Ag4IrCu in I422, no. 97 by LAK -> DOS near EF (about ±0.2 eV) 0.390 states/eV per atom
TaV2W3C3 in P3m1, on the lattice of TaNb2W3C3 by WC -> DOS near EF (about ±0.2 eV) 0.450 states/eV per atom
Ba2MgIn3 in Cm, no. 8 by optB88-vdW -> DOS near EF (about ±0.2 eV) 0.569 states/eV per atom
TiNbSnC in P6_3mc, no. 186, on the lattice of TiNbGaC by PBEsol -> DOS near EF (about ±0.2 eV) 0.472 states/eV per atom
TiAl4 in I4/m by r2SCAN -> DOS near EF (about ±0.2 eV) 0.611 states/eV per atom, free-carrier plasma energy averaged over all directions 4.007 eV, intraband plasma frequency ωp (E ∥ ab) 4.463 eV, bare c-axis plasma frequency ωp,c 2.888 eV, orientationally averaged ρλ figure of merit 12.06 10⁻¹⁶ Ω m², ρ0λ within the basal plane 10.00 10⁻¹⁶ Ω m²
LiRh2Si in Fm-3m by PBEsol -> DOS near EF (about ±0.2 eV) 0.236 states/eV per atom, mean carrier speed at the Fermi energy 9.092 10⁵ m/s
HfNb2Al in P4/mmm, no. 123, on the lattice of TaNb2Al by r2SCAN+SOC -> DOS near EF (about ±0.2 eV) 0.890 states/eV per atom, mean carrier speed at the Fermi energy 3.219 10⁵ m/s
ScZrPd4Ga2 in P-6m2, no. 187 by r2SCAN+SOC -> DOS near EF (about ±0.2 eV) 0.604 states/eV per atom
ordered AlP0.75As0.25 in R-3m, no. 166 by LDA -> DOS near EF (about ±0.2 eV) 0.302 states/eV per atom
Cu3Al5 in P2/m, no. 10 by HSE12s+SOC -> DOS near EF (about ±0.2 eV) 0.280 states/eV per atom
LiZrSe2 in P-3m1, no. 164 by r2SCAN+SOC -> DOS near EF (about ±0.2 eV) 0.408 states/eV per atom, mean carrier speed at the Fermi energy 5.133 10⁵ m/s
LaCeIr2Ga6 in Amm2, no. 38, -1% biaxial strain in the (001) plane by PBEsol+SOC -> DOS near EF (about ±0.2 eV) 1.209 states/eV per atom
Ti3Ru in Immm, no. 71, -1% biaxial strain in the (001) plane by HLE17 -> DOS near EF (about ±0.2 eV) 1.258 states/eV per atom, mean carrier speed at the Fermi energy 2.570 10⁵ m/s
TiTa in Imma, no. 74 by PBEsol -> DOS near EF (about ±0.2 eV) 1.847 states/eV per atom, mean carrier speed at the Fermi energy 2.965 10⁵ m/s, free-carrier plasma energy averaged over all directions 5.796 eV, orientationally averaged ρλ figure of merit 5.480 10⁻¹⁶ Ω m²
VSn2S2Se4 in P3m1, no. 156 by MS-B86bl -> DOS near EF (about ±0.2 eV) 0.315 states/eV per atom, electron spin polarization in an energy window around EF 67.34 %, largest local magnetic moment (spin contribution) 1.630 μ_B
TaNiAl in P-6m2 by PBEsol -> DOS near EF (about ±0.2 eV) 0.805 states/eV per atom, mean carrier speed at the Fermi energy 2.300 10⁵ m/s, isotropic shear modulus μ (Hill approximation) 84.41 GPa, E_VRH 220.1 GPa, c11 308.6 GPa, c12 145.7 GPa
CuCo5 in P-62m, no. 189 by HISS -> DOS near EF (about ±0.2 eV) 0.331 states/eV per atom, electron spin polarization in an energy window around EF -31.53 %, largest local magnetic moment (spin contribution) 2.055 μ_B
PtAg3 in Pm-3m, no. 221, +2% biaxial strain in the (111) plane by r2SCAN -> DOS near EF (about ±0.2 eV) 0.273 states/eV per atom, E_strained − E_unstrained 8.268 meV per atom, avg. in-plane stress (+ = tension) 3.760 GPa
ZrTaTi2 in Fm-3m, no. 225 by LDA (VWN) -> DOS near EF (about ±0.2 eV) 2.061 states/eV per atom, mean carrier speed at the Fermi energy 3.140 10⁵ m/s
ScNi in Pm-3m, no. 221 by r2SCAN+rVV10 -> DOS near EF (about ±0.2 eV) 0.614 states/eV per atom, mean carrier speed at the Fermi energy 6.556 10⁵ m/s, free-carrier plasma energy averaged over all directions 6.626 eV, orientationally averaged ρλ figure of merit 7.135 10⁻¹⁶ Ω m²
PdCu2 in C2/m, no. 12, at 2 GPa by PBEsol -> DOS near EF (about ±0.2 eV) 0.351 states/eV per atom
YCoAl2 in Cmcm, no. 63 by vdW-DF-cx -> DOS near EF (about ±0.2 eV) 0.779 states/eV per atom
MgTiZn in P4/nmm, no. 129, on the lattice of MgHfZn by HSE06 -> DOS near EF (about ±0.2 eV) 0.525 states/eV per atom
Y2AuAg in Fm-3m, no. 225 by r2SCAN+SOC -> DOS near EF (about ±0.2 eV) 0.529 states/eV per atom, mean carrier speed at the Fermi energy 4.600 10⁵ m/s